According to ωB97M-V/SMD//B3LYP-D4, the second transition state in the aqueous cleavage of the Hf-O bond of HfF3-OSi(OH)3 (a cluster model of a silicate of Hf) by HF with H3O⁺ (3 further explicit waters, etchant at 1 mol/L, its parts already together, a path on which the metal first binds the new group; at this point: Hf-O breaks) has a WBI(Hf–O_leaving) of 0.13, an IAO charge on the central Hf atom of 1.90 e and an IAO atomic charge on the departing O atom of -0.87 e. According to DD-PBE0 on HSE06 geometries, Mg on Ga's site next to O on P's site in zinc-blende GaP (F-43m) (charge -1, spin 1/2, about Cs symmetry, nucleus: Ga with 3 P at 2.36 to 2.38 Å, with the most spin) has a spin-up minus spin-down electron count in the atom's Voronoi cell of 0.386 electrons. At the r2SCAN ΔSCF level, an O atom (bonded to 4 Zr at 2.07 to 2.43 Å; 3.7 Å into the amorphous ZrO2 from the electrode's outer plane) in a stack of a-ZrO2 with Pt(111) top and bottom electrodes (remark: atoms' shifts narrowly missed their lab check; one small model of the interface; the shift's zero is unsure by a few tenths of an eV) shows an O 1s BE shift (reference: mean peak position in amorphous ZrO2, 3–5.5 Å from the metal) of 0.89 eV. According to PBEsol, the band of the bend of OH bonded to two Al (mixed with the bend of OH bonded to two Al and Mo; the 4th highest in wavenumber of 7 such; one mode per cell) at the reacting site before the step O-H* + (O)2MoF4* → (O)3MoF3* + HF (earlier: MoF6 binds at O-H and loses F as HF, then the grafted group loses F as HF to another O-H) on hydroxylated (0001) surface of α-Al2O3 at a bridging OH coverage of 15.3 nm⁻² (cell covering 1.4 square nanometres) (remark: not checked against measurements) has an IR band intensity per simulation cell (electric field along the surface normal) of 4.4 km/mol. According to self-consistent HSE06 on r2SCAN+rVV10 geometries, a short-circuited VN(111)/Al0.67Sc0.33N(0001)/VN(111) capacitor with a wurtzite film and V-terminated electrodes (single-domain film of 8 cation layers, zigzag-chain ordering of the minority cation, abrupt interfaces, rocksalt VN coherently strained to the film) (remark: the same calculation in HSE06 missed its lab check; an electrode reconstructed; a hybrid is unreliable in the metal) has an electron injection barrier at the electrode from which the polarization points away of 1.20 eV, an electron Schottky barrier height with polarization pointing toward the interface of 2.03 eV, a Schottky barrier for holes ΦBp (P away from the contact) of 3.03 eV and a hole barrier height for polarization directed toward the interface of 2.21 eV. At the r2SCAN with a full core hole level, an O atom (neighbours Zn at 1.96 Å (which has 4 O), Zn at 2.00 Å (4 O), Zn at 2.01 Å (4 O), In at 2.37 Å (6 O)) in indium zinc oxide (amorphous, 1 In per 3 Zn) (defect-free, melt-quenched sample 6, broadened by 1 eV, energy scale aligned to the experimental peak of ZnO) (remark: not checked against measurements; a learned potential made the glass) shows an O K-edge XAS peak cross-section (1st of 3 peaks) of 1.00 Mb, an O K-edge absorption cross section at the 2nd of 3 peaks of 0.90 Mb and an O K-edge NEXAFS cross section at the 3rd of 3 maxima of 0.49 Mb. At the rev-vdW-DF2 level, H2 on F/Ru(0001) at an F precoverage of 11.8 atoms/nm² (1.02 nm² of surface per periodic cell) (remark: this method missed its lab check on clean surfaces) shows an energy of adsorption (negative = exothermic) of -0.05 eV. At the ωB97X-D3(BJ) level, an intermediate of the gas-phase protolysis Ir(hfac)(CO)2 + N2H4 → Ir(NH2NH)(CO)2 + Hhfac (singlet, whose only reacting bonds are the old H-N and the new Ir-N; Hhfac: hexafluoroacetylacetone (enol), hfac: hexafluoroacetylacetonate) shows an Ir-O internuclear distance for the bond broken in going from reactants to products of 3.91 Å, an Ir–O Mayer BO (bond cleaved in the reaction) of 0.00, a H-N internuclear distance for the bond broken in going from reactants to products of 1.07 Å, a H–N Mayer BO (bond cleaved in the reaction) of 0.84, an Ir–N distance (bond formed in the reaction) of 2.07 Å and an Ir-N Mayer bond order (bond formed by the reaction) of 1.09. According to r2SCAN, C on Hf's site near the interface of monoclinic HfO2(001) on amorphous SiO2 (0.4 Å into the monoclinic HfO2 from interface 2, at a site bonded to 7 O, Fermi level at the VBM of monoclinic HfO2, against graphite and hcp Hf) (remark: one site in one model; includes a wider rearrangement of the stack; not checked against measurements) has a formation energy, charge state +1 of 7.68 eV and a formation energy, charge state 0 of 8.10 eV. According to r2SCAN, N on Si's site near the interface of pseudomorphic Si0.75Ge0.25 on Si(001) (2.4 Å into the Si0.75Ge0.25 from interface 1, site bonded to 4 Si) (remark: one site in one model; shallow levels aren't counted) has a stable charge state at the VBM of Si0.75Ge0.25 of 0.00 e and a charge state with the lowest formation energy for EF at the CBM of Si0.75Ge0.25 of -1 e. According to ωB97M-V//r2SCAN+rVV10, MoO2Cl2 adsorbed on GaAs(110), with one OH on each top Ga and one H on each top As (coverage 0.74 per nm², reacted: split into MoO3Cl (with O from the surface, unbound) and Cl (on Ga), 1 Mo-Cl bond opened) (remark: not checked against measurements; the surface is metastable, as it has a lower form; other products may be lower) has a reactive adsorption energy from the gas (negative if exothermic) of -1.69 eV. At the r2SCAN on HSE06 geometries level, a complex of Mg replacing Ti and a vacant O site (MgTi–VO) in rutile titania (charge +1, spin 1/2, about C1 symmetry, nucleus: O with 3 Ti at 1.93 to 2.14 Å, 2.58 Å from the atom with the most spin) (remark: this charge is never the stable one; in a test radical the isotropic part was over 25% off the all-electron value) shows a ¹⁷O Fermi contact term of -14.3 MHz and an electron–nuclear dipolar coupling constant T for ¹⁷O (A∥ = A_iso + 2T) of -12.1 MHz. At the HSE06 on r2SCAN+rVV10 geometries level, a substrate-free Hf0.5Zr0.5O2 film 8 cation layers thick, cut parallel to the (112) plane of the tetragonal P42/nmc crystal (-1.5% equibiaxial strain, adsorbate-free, plane-by-plane Hf/Zr alternation, hkl relative to a 3.6 × 3.6 × 5.2 Å cell) (remark: not checked against measurements; the k-mesh can miss a band edge) shows a two-surface average ionization energy (IE) of 7.01 eV and a depth of the conduction band minimum below the vacuum level, averaged over both faces of 2.12 eV. According to DLPNO-CCSD(T)/CBS//B3LYP-D4 plus ωB97M-V/SMD solvation, the wet chemical oxidation of the Si-Si bond of SiH(SiH3)2-SiH3 (Si cluster model) with aqueous H2O2 (reactants plus 2 explicit H2O, etchant conc. 1 M, multistep oxidative route) (remark: this method missed its lab check) has a relative Gibbs energy of the pre-reactive complex (25 °C, separated reactants as zero) of 29.7 kJ mol⁻¹, a Gibbs free energy of the first transition state (Si-O bond formation) relative to the separated reactants at 25 °C of 132.4 kJ mol⁻¹, a Gibbs free energy of the intermediate (bond intact) relative to the separated reactants at 25 °C of 120.5 kJ mol⁻¹, a second transition-state free energy at 25 °C for silicon–oxygen bond formation with hydrogen transfer and cleavage of the Si–Si and O–O bonds, referenced to infinitely separated reactants of 135.3 kJ mol⁻¹ and a ΔG of the product complex vs. separated reactants (25 °C) of -461.6 kJ mol⁻¹. According to rev-vdW-DF2 on r2SCAN+rVV10 geometries, one B atom on free-standing pristine monolayer 1H-WSe2 (remark: r2SCAN+rVV10 missed the one such barrier measured; bonds of the sheet break open; a lower site may be missing; the top is no saddle, but the path's highest minimum; a trap on the path costs more to leave; only between two bound sites, not for getting free; partly strain, at r2SCAN+rVV10's lattice constant) has a permeation barrier across the sheet relative to the landing site of 0.00 eV. At the r2SCAN with a full core hole level, an O atom (neighbours Ga at 1.88 Å (which has 4 O), Zn at 2.06 Å (4 O), Zn at 2.09 Å (4 O), In at 2.17 Å (5 O); 2.38 Å from the defect) at an O vacancy (charge +2; the missing O was bonded to 1 Ga and 3 Zn; nearest metals Zn at 2.2 Å, Ga at 2.3 Å, Zn at 2.5 Å, Zn at 2.6 Å and Ga at 3.1 Å) in a-In–Ga–Zn–O with cation ratio In:Ga:Zn = 1:3:6 (broadening width 1 eV, energies corrected to reproduce the experimental peak in ZnO) (remark: not checked against measurements; a learned potential made the glass; includes a lasting rearrangement of the glass) shows an O K-edge XAS peak cross-section (1st of 4 peaks) of 1.35 Mb, an O K-edge absorption cross section at the 2nd of 4 peaks of 0.81 Mb, an O K-edge NEXAFS cross section at the 3rd of 4 maxima of 0.45 Mb and an O K-edge XAS intensity at the top of peak 4 of 4 (as a cross section) of 0.45 Mb. At the RPBE//rev-vdW-DF2 level, the reaction Al(CH3CH(CH2)CH3)(acac)* → Al(CH3CH(CH2)CH3)* + acac* on Al-terminated Ni2Al3(10-11) (acac: acetylacetonate) shows an ETS − EIS, with the adsorbed reactant as initial state of 0.82 eV. According to PBEsol (partly with r2SCAN force constants) + T-matrix and Boltzmann transport, the P interstitial (P_i) in bixbyite indium sesquioxide (net charge +5 per defect, number density 1 x 10^20/cm^3, scattering by free charge carriers excluded) (remark: the same calculation in r2SCAN missed its lab check on dopants that give free carriers; the defect's scattering is probably a little low; rough, as an atom is too loosely held to be harmonic) has a kL (T = 300 K, boundary scattering length 20 nm) of 2.37 W m⁻¹ K⁻¹, a kL (T = 300 K, boundary scattering length 100 nm) of 2.86 W m⁻¹ K⁻¹ and a kL (T = 300 K, boundary scattering length 1000 nm) of 3.34 W m⁻¹ K⁻¹. At the HSE06 level, a complex of N replacing O and S replacing O (NO–SO) in quartz (silicon dioxide) (P3221) (charge 0, spin 1/2, about C1 symmetry, nucleus: Si with 2 O at 1.61 to 1.62 Å, 1 N at 1.68 Å and 1 S at 2.09 Å, 1.68 Å from the atom with the most spin) shows a spin-up minus spin-down electron count in the atom's Voronoi cell of -0.003 electrons, a Ns↑ − Ns↓ in the atom's PAW sphere of -0.004 electrons, a PAW-sphere p spin population of the atom of -0.009 electrons and a d-orbital spin population in the atom's PAW sphere of 0.007 electrons. At the RPBE on r2SCAN geometries level, the recoil ejection of Hf from the surface of amorphous HfO2 with 6.7 OH per nm², then modified (OH replaced by Cl: 1.7 per nm²) (kick along the outward normal to the Hf atom, which has 6 Hf-O and 1 Hf-Cl bonds to the surface and lies 3.57 Å below the highest atom, 1.19 nm² cell at 0 K) (remark: not checked against measurements; a learned potential made the glass) shows an energy to remove a neutral Hf atom to infinity without relaxation of 22.27 eV. At the r2SCAN level, a vacancy of Si next to interstitial O in 4H-SiC (P63mc) (on the hexagonal site of Si, net spin 0 μB at charge 0 and 1 μB at charge -1) (remark: the same atoms are lower as another defect; the spin is unsure; may be a broken-symmetry spin state; such barriers missed their lab check, and real ones can be far lower) shows a Marcus barrier for hole capture in charge state -1 of 1.12 eV. At the HSE06 level, a complex of B replacing Si and P replacing Si (BSi–PSi) in sinoite (disilicon dinitride oxide) (charge +1, spin 1/2, about C1 symmetry, nucleus: N with 3 Si at 1.70 to 1.75 Å, 2.74 Å from the atom with the most spin) (remark: not fully relaxed) shows a PAW-sphere p spin population of the atom of 0.031 electrons. At the rev-vdW-DF2//r2SCAN+rVV10 level, the reaction Sn(CH3COO)* + F* + CH3COOH(g) → Sn(CH3COO)2* + HF(g) at a top Sn atom (originally bonded to 6 F) on SnF4(001) (1.65 nm² cell) (remark: not checked against measurements) shows a ligand uptake energy (negative = exothermic) of 0.07 eV. At the HSE06 level, Li replacing Ga (LiGa) in monoclinic Al7GaN8 (Cm) (ordered alloy, chemical potentials referenced to the elemental phases) (remark: not checked against measurements) shows a defect formation energy at mid-gap of 2.22 eV, an energetically most favorable charge state, Fermi level halfway between VBM and CBM of -2 e, a defect formation energy at the valence band maximum (q = +3) of 4.18 eV, a defect formation energy at the valence band maximum (q = +1) of 4.21 eV, a defect formation energy at the valence band maximum (q = 0) of 4.64 eV and a defect formation energy at the valence band maximum (q = -1) of 5.67 eV.